First-principles data

With GGA-PBEsol, we obtain for tetragonal Ta₂V₂Si₄As₃P (I4mm) a density of states within about 0.4 eV of the Fermi level of 0.276 states/eV per atom, a shear modulus (Hill average) of 110.2 GPa, a Young's modulus (Hill average) of 272.1 GPa, an elastic constant C11 of 368.5 GPa, an elastic constant C12 of 48.29 GPa and an elastic constant C13 of 85.89 GPa. With r2SCAN meta-GGA, we obtain for SnSeS (P4/mbm) a density of states within about 0.4 eV of the Fermi level of 0.080 states/eV per atom. With rev-vdW-DF2, we obtain for rhombohedral VMn₃Te₈ (R3̄m) a density of states within about 0.4 eV of the Fermi level of 0.632 states/eV per atom, a spin polarisation near the Fermi level of 11.70 % and a largest spin moment on one atom of 2.986 μB. Calculations on orthorhombic Nb₁₆CuPt (Cmmm) with r2SCAN meta-GGA yield a density of states within about 0.4 eV of the Fermi level of 0.941 states/eV per atom.